DFT results

1. MoO2Cl2* + H* → MoO2Cl* + HCl* on Mo(110) (10.7 H/nm² precoverage), 1.12 nm² surface supercell: optB88-vdW//rev-vdW-DF2 (remark: the same calculation in rev-vdW-DF2 missed its lab check on clean surfaces' barriers; the layer rearranges into a higher form than its reference, and a lower one may exist; it may split as it lands; only an estimate, as no saddle converged) E_a relative to separately adsorbed reactants 2.13 eV
2. *Rh(CH2CHCHCH2) + *O → *Rh(CH2CHCCH2) + *OH on Rh(111): optB88-vdW//rev-vdW-DF2 (remark: the same calculation in rev-vdW-DF2 missed its lab check) E_a relative to separately adsorbed reactants 1.45 eV
3. reaction Ti(N(CH3)2)3(Cp)* + H* → Ti(N(CH3)2)3* + CpH* on N/Ti-terminated TiN(100): RPBE//rev-vdW-DF2 (remark: the path may rise further; a lower path, on which other bonds change too, may exist; only an estimate, as no saddle converged) E_a relative to separately adsorbed reactants 1.82 eV
4. reaction Ru(Me-amd)2(CO)2* + H* → Ru(Me-amd)(CO)2* + HMe-amd* on Ru/Si-terminated CsCl-type RuSi(110), HMe-amd: N,N'-dimethylacetamidine, Me-amd: N,N'-dimethylacetamidinate: RPBE//rev-vdW-DF2 (remark: the saddle is only one stage's, and another may be higher; DFT didn't follow the whole path) E_a relative to separately adsorbed reactants 0.78 eV
5. reaction MoI* + H* → Mo* + HI* on Mo/N-terminated β-Mo2N(001): r²SCAN+rVV10//rev-vdW-DF2 (remark: the same calculation in rev-vdW-DF2 missed its lab check; only an estimate, as no saddle converged; the top lies below the separated reactants or products) E_a relative to separately adsorbed reactants 2.34 eV
6. the reaction NiCl* + H* → Ni* + HCl* on Si-terminated NiSi2(111): RPBE//rev-vdW-DF2 (remark: the path may rise further; only an estimate, as no saddle converged) E_a relative to separately adsorbed reactants 1.20 eV
7. surface reaction Nb(CH3)3Cl2* + Si* → Nb(CH3)3Cl* + SiCl* on the Si-terminated NbSi2(10-12) surface: r²SCAN+rVV10//rev-vdW-DF2 (remark: the same calculation in rev-vdW-DF2 missed its lab check; the saddle has no imaginary mode on a rigid slab) E_a relative to separately adsorbed reactants 0.46 eV
8. surface step Ru(C2H5)* + H* → Ru* + C2H6* on a Ru(10-15) surface: r²SCAN+rVV10//rev-vdW-DF2 (remark: the same calculation in rev-vdW-DF2 missed its lab check) E_a relative to separately adsorbed reactants 1.41 eV
9. step in which adsorbed N2H4 and adsorbed Cl react to give adsorbed NH2NH and adsorbed HCl on Hf/N-terminated HfN(100): rev-vdW-DF2 (remark: this method missed its lab check; the program warned about an electronic state; freeing the products takes more than this barrier; probably too high; only an estimate, as no saddle converged; a reactant or product has no intact minimum) E_a relative to separately adsorbed reactants 1.72 eV
10. NH* + O* → OH* + N* on Co(0001): r²SCAN+rVV10//rev-vdW-DF2 (remark: the same calculation in rev-vdW-DF2 missed its lab check) E_a relative to separately adsorbed reactants 1.50 eV
11. *N2H4 + *Cl → *NH2NH + *HCl on W(110): RPBE//rev-vdW-DF2 E_a relative to separately adsorbed reactants 1.49 eV
12. *CH2CHCH(CH2)O + *O → *CH2CH(O)CHCH + *OH on Ir(111): r²SCAN+rVV10//rev-vdW-DF2 (remark: the same calculation in rev-vdW-DF2 missed its lab check) E_a relative to separately adsorbed reactants 1.48 eV
13. *HCOOH + *Cl → *HCOO + *HCl on Cu(111): r²SCAN+rVV10//rev-vdW-DF2 (remark: the same calculation in rev-vdW-DF2 missed its lab check; the top lies below the separated reactants or products) E_a relative to separately adsorbed reactants 0.84 eV
14. *Al(C2H5)3 + *NiCl2 → *Al(C2H5)3Cl + *NiCl on the mixed Al/Ni-terminated NiAl(110) surface: RPBE//rev-vdW-DF2 (remark: the saddle is only one stage's, and another may be higher; DFT didn't follow the whole path) E_a relative to separately adsorbed reactants 0.58 eV
15. reaction Ni(Me-amd)* + O* → Ni(CH3NC(CH3)NCH2)* + OH* on Ni(111), Me-amd: N,N'-dimethylacetamidinate: optB88-vdW//rev-vdW-DF2 (remark: the same calculation in rev-vdW-DF2 missed its lab check) E_a relative to separately adsorbed reactants 1.26 eV
16. Ta(C2H5)I4* + H* → TaI4* + C2H6* on Al-terminated Al3Ta(110): optB88-vdW//rev-vdW-DF2 (remark: the same calculation in rev-vdW-DF2 missed its lab check) E_a relative to separately adsorbed reactants 0.72 eV
17. the reaction Co(Cp)* + H* → Co* + CpH* on Al/Co-terminated CoAl(110): RPBE//rev-vdW-DF2 (remark: may include the slab's own magnetism; the saddle is only one stage's, and another may be higher; the barrier may be too low, as DFT didn't follow the whole path; DFT didn't follow the whole path) E_a relative to separately adsorbed reactants 2.18 eV
18. elementary step HfCl4* + H* → HfCl3* + HCl* on HfSi(210) with Si termination (b < c < a setting): optB88-vdW//rev-vdW-DF2 (remark: the same calculation in rev-vdW-DF2 missed its lab check; a reactant or product has no intact minimum) E_a relative to separately adsorbed reactants 2.13 eV
19. MoO2Br2* + H* → MoO2Br* + HBr* on Si-terminated Mo3Si(110): rev-vdW-DF2 (remark: this method missed its lab check; only an estimate, as no saddle converged) E_a relative to separately adsorbed reactants 1.64 eV
20. reaction Ni(Cp)* + H* → Ni* + CpH* on Ni/Si-terminated NiSi(111): optB88-vdW//rev-vdW-DF2 (remark: the same calculation in rev-vdW-DF2 missed its lab check; the saddle is only one stage's, and another may be higher; DFT didn't follow the whole path) E_a relative to separately adsorbed reactants 1.60 eV
21. Langmuir–Hinshelwood reaction IrCl3* + SiCl3* → IrCl2* + SiCl4* on the Si termination of IrSi(011) (axis convention b < a < c): rev-vdW-DF2 (remark: this method missed its lab check; a bond is so stretched that an adsorbate may be little more than its pieces; the barrier may be far too high, as the path may not begin at the reactant's lowest pose; the path may not begin at the reactant's pose; further bonds break past the saddle) E_a relative to separately adsorbed reactants 1.53 eV
22. reaction between adsorbed Sc(CH3CH(CH2)CH3)Cl2 and adsorbed atomic hydrogen giving adsorbed ScCl2 and CH3CH(CH3)CH3 on the (111) surface of Al3Sc terminated by aluminum and scandium: optB88-vdW//rev-vdW-DF2 (remark: the same calculation in rev-vdW-DF2 missed its lab check; the saddle is only one stage's, and another may be higher; DFT didn't follow the whole path) E_a relative to separately adsorbed reactants 0.79 eV
23. surface step MoF6* + Si* ⟶ MoF5* + SiF* on tetragonal MoSi2(112) terminated by Si: rev-vdW-DF2 (remark: this method missed its lab check; the surface itself rearranges; a lower path, on which other bonds change too, may exist; only an estimate, as no saddle converged) E_a relative to separately adsorbed reactants 2.42 eV
24. ε-TaN(10-11) surface reaction Ta(NH)I4(ad) + H(ad) → Ta(NH)I3(ad) + HI(ad) (N termination): RPBE//rev-vdW-DF2 (remark: a much lower path may exist; a reactant or product has no intact minimum) E_a relative to separately adsorbed reactants 2.84 eV
25. reaction Ti(N(CH3)2)2* + H* → Ti(N(CH3)2)* + HN(CH3)2* on Al-terminated Al3Ti(110): r²SCAN+rVV10//rev-vdW-DF2 (remark: the same calculation in rev-vdW-DF2 missed its lab check; may include the slab's own magnetism; the saddle is only one stage's, and another may be higher; DFT didn't follow the whole path) E_a relative to separately adsorbed reactants 1.52 eV
26. reaction Sc(acac)* + H* → Sc* + Hacac* on Sc/Si-terminated ScSi(010) (axes c < a < b), Hacac: acetylacetone (enol), acac: acetylacetonate: optB88-vdW//rev-vdW-DF2 (remark: the same calculation in rev-vdW-DF2 missed its lab check; the program warned about an electronic state; the saddle is only one stage's, and another may be higher; DFT didn't follow the whole path) E_a relative to separately adsorbed reactants 3.34 eV
27. the reaction Co(tmeda)Cl2* + H* → Co(tmeda)Cl* + HCl* on Co/Si-terminated CoSi(100), tmeda: tetramethylethylenediamine: RPBE//rev-vdW-DF2 (remark: the barrier may be far too high, as the path may not begin at the reactant's lowest pose; probably too high; only an estimate, as no saddle converged) E_a relative to separately adsorbed reactants 1.33 eV